Simulation summary

[r²SCAN] MnTaN2 in Cm: heat of formation = -0.9 eV atom⁻¹